Simulation summary

Q: What does r2SCAN+rVV10 give for the (010) surface plane of Hf₂Sb₃Te (space group Pnnm, orthorhombic)?
A: The surface energy is 0.83 J/m².

Task: estimate the r2SCAN result for the (001) surface of TbThNi2 (space group Amm2) (no spin).
Answer: surface energy 0.96 J/m²